In experiments on CuGaO2 (delafossite), the optical gap is 3.6 eV (direct absorption edge).
Q: What does DFT-HSE06 give for copper gallium oxide [I-42d, No. 122]?
A: The calculated energy band gap is 0.4 eV.

Task: estimate the DFT-HSE06 result for BaCaMgSe3 [Cmcm, No. 63].
Answer: calculated energy band gap 2.8 eV

Task: estimate the DFT-HSE06 result for CsKGeS3 [C2/m, No. 12].
Answer: calculated energy band gap 3.4 eV

Q: What does DFT-HSE06 give for Tl3BeF5 [I4/mcm, No. 140]?
A: The calculated energy band gap is 4.5 eV.

Task: estimate the r2SCAN+rVV10 result for C12H12ClCuN4O4S4 [P-1].
Answer: calculated energy band gap 2.2 eV

Task: estimate the DFT-r2SCAN result for GdPtF7 [P21/c].
Answer: calculated energy band gap 3.0 eV

Task: estimate the DFT-r2SCAN result for ZrTi2Pd9 [P4/mmm, No. 123].
Answer: calculated energy band gap 0.0 eV

Task: estimate the DFT-HSE06 result for RbPdCr2O8 [P-3, No. 147].
Answer: calculated energy band gap 1.7 eV